Simulation summary

crystal  symmetry  case  theory  result  measured
Y8P3Se4S  R-3m  -  r2SCAN  a 8.019 Å; lattice constant c 20.03 Å  -
orthorhombic silver nitrate (001)  P21212, no. 18  10.2 Å film  r2SCAN+SOC  ionization potential (IP) 6.7 eV  -
tetragonal CuScRa2O4  P4/mmm, no. 123  Mn_{Sc} defect, 1 in 4  HSE06  theoretical largest energy gap near the Fermi level 3.087 eV; theoretical energy gap between occupied and unoccupied states 3.087 eV; total spin moment per cell 4 μ_B; maximum site-projected spin moment 3.763 μ_B  -
magnesium metasilicate post-perovskite  Cmcm, no. 63  Bi_{Si} defect, 1 in 6  PBEsol  theoretical largest energy gap near the Fermi level 2.609 eV; theoretical energy gap between occupied and unoccupied states 0.000 eV  undoped MgSiO3 (enstatite, Pbca): band gap = 8.8 eV (300 K, normal-incidence specular reflectance)